{"compound": "otherwise clean Si0.5Ge0.5(001)-2×1, strained to the lattice of Si (−2.0%)", "system": "reaction SiH2CH3* → SiH2* + CH3* (decomposition of an adsorbed fragment; the group's CH3 moves to a surface Si atom that is three or more bonds from its site, and its Si atom bonds to a surface Ge atom that is two bonds from its site) at the two atoms of one dimer (Si-SiH2CH3 and Si-H), 2.36 nm² cell", "method": "RPBE//r2SCAN+rVV10", "remark": "not checked against measurements; a state with two lone dangling bonds may have a lower, spin-polarized form; one random arrangement of the alloy", "energy of reaction [eV]": 0.25}
{"compound": "surface reaction CH2C(O)O_ads → CHC(O)O_ads + H_ads on single-crystal Rh(211)", "method": "RPBE//rev-vdW-DF2", "remark": "not checked against measurements", "energy of reaction with all species adsorbed separately [eV]": 0.20}
{"compound": "loss of one I atom from adsorbed SiHI2 to the Ni/Si-terminated NiSi(111) surface, leaving SiHI* and I*", "method": "rev-vdW-DF2", "remark": "not checked against measurements", "energy of reaction with all species adsorbed separately [eV]": -0.65}
{"compound": "NH3(a) + Br(a) → NH2(a) + HBr(a) on an ε-TaN(10-11) slab terminated by N atoms", "method": "rev-vdW-DF2", "remark": "not checked against measurements", "energy of reaction with all species adsorbed separately [eV]": 1.50}
{"compound": "H2(ads) → 2 H(ads) on Ru(0001) covered with 3.9 C2H5 nm⁻²", "system": "1.02 nm² cell", "method": "optB88-vdW//rev-vdW-DF2", "remark": "not checked against measurements; an adsorbed state may be short-lived", "energy of reaction with all species adsorbed separately [eV]": -0.47}
{"compound": "amorphous SiBCN containing 8 atomic percent hydrogen (modeled as Si28B24N54C8H10)", "system": "reaction B-C + NH3 → B-NH2 + H-C of one molecule with one B-C bond, at one 1.57 Å bond picked as typical, with the attacked B bonded to 2 N and 1 C, and the leaving C to 2 B and 2 Si at angles of 108°, 113° and 114° to the bond", "method": "rev-vdW-DF2 on r2SCAN+rVV10 geometries", "remark": "the same calculation in r2SCAN+rVV10 missed its lab check on reaction energies; the glass is a bond-switching model; this glass's gap and easiest reactions may be those of defects", "ΔE_rxn (vs. free molecule + empty glass, negative = favourable) [eV]": 0.32}
{"compound": "amorphous HfO2 with 6.7 OH per nm²", "system": "reaction O-H* + HfI4 → O-HfI3* + HI at a full inhibitor layer of trimethoxy(propyl)silane (bound by Si(nPr)(OMe)3 + H* → SiC5H13O2* + CH4O; 2.5 per nm²), less one molecule per cell,, 1.19 nm² cell", "method": "HSE06-D3(BJ)//r2SCAN+rVV10", "remark": "not checked against measurements; one patch of a glass that a learned potential made", "reaction energy between isolated reactants and isolated products [eV]": -1.21}
{"compound": "amorphous SiO2 with 4.1 OH/nm²", "system": "reaction O-H* + TiBr4 → O-TiBr3* + HBr, 1.45 nm² cell", "method": "rev-vdW-DF2//r2SCAN+rVV10", "remark": "not checked against measurements; one patch of a glass that a learned potential made; the slab has a lower form", "ΔE_rxn (separated reactants → adsorbed products) [eV]": -0.28, "reaction energy between isolated reactants and isolated products [eV]": 0.00, "by-product desorption energy [eV]": 0.29}
{"compound": "splitting of (CH3)2NNH2* into co-products N(CH3)2* and NH2* on the (111) face of copper", "method": "RPBE//rev-vdW-DF2", "remark": "not checked against measurements", "energy of reaction with all species adsorbed separately [eV]": -0.37}
{"compound": "surface decomposition of CNH* to CN* + H* on the Si termination of Mo3Si(110)", "method": "r2SCAN+rVV10//rev-vdW-DF2", "remark": "not checked against measurements", "energy of reaction with all species adsorbed separately [eV]": 0.32}
{"compound": "bond-scission step acac(ad) → CH3C(O)CHC(CH2)O(ad) + H(ad) on the Co(0001) facet", "system": "acac: acetylacetonate", "method": "RPBE//rev-vdW-DF2", "remark": "not checked against measurements", "energy of reaction with all species adsorbed separately [eV]": 0.15}
{"compound": "the reaction HF* + O* → OH* + F* on Mo(110)", "method": "r2SCAN+rVV10//rev-vdW-DF2", "remark": "not checked against measurements", "energy of reaction with all species adsorbed separately [eV]": -0.71}
{"compound": "the reaction Ir(cod)* → Ir* + cod* on Ir(111)", "system": "cod: 1,5-cyclooctadiene", "method": "rev-vdW-DF2", "remark": "this method puts whole depositions too far uphill", "energy of reaction with all species adsorbed separately [eV]": 1.39}
{"compound": "Si4O5N2 in non-crystalline form", "system": "reaction Si-O + NH3 → Si-NH2 + H-O of one molecule with one Si-O bond, at one 1.65 Å bond picked for a low transition state, with the attacked Si bonded to 2 O and 2 N, and the leaving O to 2 Si at an angle of 91° to the bond", "method": "r2SCAN on r2SCAN+rVV10 geometries", "remark": "the same calculation in r2SCAN+rVV10 missed its lab check on reaction energies; a learned potential made the glass", "ΔE_rxn (vs. free molecule + empty glass, negative = favourable) [eV]": -0.17}
{"compound": "amorphous Si3N4 with 4.3×10¹⁴ cm⁻² NH2 and 4.3×10¹⁴ cm⁻² NH", "system": "reaction CF3COOH → C2O2F3* + H*, 1.16 nm² cell", "method": "ωB97M-V//r2SCAN+rVV10", "remark": "not checked against measurements; its edge-sharing tetrahedra may be unusually reactive; one patch of a glass that a learned potential made; the slab has a lower form", "ΔE_rxn (separated reactants → adsorbed products) [eV]": -1.33}
{"compound": "HCO* → CO* + H* on the Si-terminated tetragonal WSi2(112) surface", "method": "rev-vdW-DF2", "remark": "not checked against measurements", "energy of reaction with all species adsorbed separately [eV]": 0.12}
{"compound": "the reaction HI* → H* + I* on N/Ti-terminated TiN(100)", "method": "optB88-vdW//rev-vdW-DF2", "remark": "not checked against measurements", "energy of reaction with all species adsorbed separately [eV]": -1.35}
{"compound": "the reaction CH3NCH* → CH2NCH* + H* on Al-terminated θ-CuAl2(001)", "method": "optB88-vdW//rev-vdW-DF2", "remark": "not checked against measurements", "energy of reaction with all species adsorbed separately [eV]": 0.37}
{"compound": "otherwise uncovered silicon (001) surface with 2×1 periodicity", "system": "reaction GaCl2* → GaCl* + Cl* (decomposition of an adsorbed fragment; the group's Cl moves to a surface Si atom that is three or more bonds from its site, and its Ga atom bonds to a surface Si atom that is two bonds from its site) at the two atoms of one dimer (Si-GaCl2 and Si-Cl), 2.36 nm² cell", "method": "r2SCAN+rVV10", "remark": "not checked against measurements; the reference surface isn't in its lowest form", "energy of reaction to the product, lowest-energy site found [eV]": -1.11}
{"compound": "Al2SiO5 in non-crystalline form", "system": "reaction Si-O + HF → Si-F + H-O of one molecule with one Si-O bond, at one 1.58 Å bond picked for a low transition state, with the attacked Si bonded to 4 O, and the leaving O to 1 Si and 1 Al at an angle of 142° to the bond", "method": "r2SCAN+rVV10", "remark": "this method missed its lab check on reaction energies; a learned potential made the glass; other bonds change too; the search is unsure in glasses with a metal; the attacked bond doesn't fully break", "ΔE_rxn (vs. free molecule + empty glass, negative = favourable) [eV]": -0.54}
{"compound": "pristine Pt(111)", "system": "reaction Hf(NMe2)4 → C8H23HfN4* + H* (by C-H scission; Hf(NMe2)4 = tetrakis(dimethylamido)hafnium) at a full inhibitor layer of butanethiol (bound by BuSH → C4H9S* + ½ H2; 5.4 per nm²), less one molecule per cell,, 1.67 nm² cell", "method": "r2SCAN+rVV10", "remark": "not checked against measurements; a product has no bond to the surface, and might desorb", "ΔE_rxn (separated reactants → adsorbed products) [eV]": 0.46}
{"compound": "reaction H2* + F* → HF* + H* on Si-terminated hexagonal MoSi2(10-11)", "method": "RPBE//rev-vdW-DF2", "remark": "not checked against measurements", "energy of reaction with all species adsorbed separately [eV]": 0.58}
{"compound": "Br ligand detachment on Al-terminated Al3Ti(110) (Al(CH3CH(CH2)CH3)Br → Al(CH3CH(CH2)CH3) + Br, all species adsorbed)", "method": "optB88-vdW//rev-vdW-DF2", "remark": "this method puts whole depositions too far uphill", "energy of reaction with all species adsorbed separately [eV]": 0.21}
{"compound": "amorphous Al2O3 with 7.2 OH/nm²", "system": "reaction O-H* + WCl5 → O-WCl4* + HCl at a full inhibitor layer of (dimethylamino)trimethylsilane (bound by SiMe3(NMe2) + H* → SiC3H9* + C2H7N; 2.7 per nm²), 1.11 nm² cell", "method": "rev-vdW-DF2//r2SCAN+rVV10", "remark": "not checked against measurements; one patch of a glass that a learned potential made; the slab has a lower form", "ΔE_rxn (separated reactants → adsorbed products) [eV]": 0.25, "reaction energy between isolated reactants and isolated products [eV]": -0.07}
{"compound": "otherwise uncovered germanium (001) surface with 2×1 periodicity", "system": "reaction SiCl2* → SiCl* + Cl* (decomposition of an adsorbed fragment; the group's Cl moves to a surface Ge atom that is bonded to its site) bridging neighbouring atoms of two dimers in one row (Ge and Ge), 2.56 nm² cell", "method": "rev-vdW-DF2//r2SCAN+rVV10", "remark": "not checked against measurements", "energy of reaction [eV]": 0.04}
{"compound": "reaction SiC* → C* + Si* on Co/Si-terminated CoSi(100)", "method": "optB88-vdW//rev-vdW-DF2", "remark": "not checked against measurements; the surface itself rearranges", "energy of reaction with all species adsorbed separately [eV]": 0.63}
{"compound": "phosphosilicate glass with one P to eight Si (modelled as Si32P4O74)", "system": "reaction P-O + HCl → P-Cl + H-O of one molecule with one P-O bond, at one 1.58 Å bond picked for a low product, with the attacked P bonded to 4 O, and the leaving O to 1 P and 1 Si at an angle of 143° to the bond", "method": "PBE0-D3(BJ) on r2SCAN+rVV10 geometries", "remark": "the same calculation in r2SCAN+rVV10 missed its lab check on reaction energies; the glass is a bond-switching model", "ΔE_rxn (vs. free molecule + empty glass, negative = favourable) [eV]": -0.19}
{"compound": "organosilicate glass (SiCOH) in porous form (methyl:Si = 2:3, cell formula Si27C18O45H54)", "system": "reaction Si-CH3 + HCl → Si-Cl + CH4 of one molecule with one Si-CH3 bond, at one 1.84 Å bond picked for a low transition state, with the attacked Si bonded to O at 1.61, O at 1.63, O at 1.63 and C at 1.84 Å, and the leaving C to 3 H and 1 Si at angles of 111°, 111° and 112° to the bond", "method": "r2SCAN on r2SCAN+rVV10 geometries", "remark": "the same calculation in r2SCAN+rVV10 missed its lab check on reaction energies; the glass is a bond-switching model", "energy of reaction (referenced to the free gas and pristine glass, with the byproduct desorbed to the gas phase, negative when favorable) [eV]": -1.10}
{"compound": "loss of one Cl atom from adsorbed Al(CH3)2ClF to the Al/Ir-terminated IrAl(110) surface, leaving Al(CH3)2F* and Cl*", "method": "RPBE//rev-vdW-DF2", "remark": "this method puts whole depositions too far uphill", "energy of reaction with all species adsorbed separately [eV]": -0.46}
{"compound": "Al(C2H5)3* + ScCl3* → Al(C2H5)3Cl* + ScCl2* step on the (111) surface of Al3Sc with mixed Al/Sc termination", "method": "RPBE//rev-vdW-DF2", "remark": "this method puts whole depositions too far uphill", "energy of reaction with all species adsorbed separately [eV]": 0.87}
{"compound": "splitting of CCCHCH(O)O* into co-products CHCC* and HCOO* on the (110) face of tungsten", "method": "RPBE//rev-vdW-DF2", "remark": "not checked against measurements", "energy of reaction with all species adsorbed separately [eV]": 0.16}
{"compound": "reaction SiCl2* → SiCl* + Cl* on Ru/Si-terminated CsCl-type RuSi(110)", "method": "r2SCAN+rVV10//rev-vdW-DF2", "remark": "not checked against measurements", "energy of reaction with all species adsorbed separately [eV]": 0.42}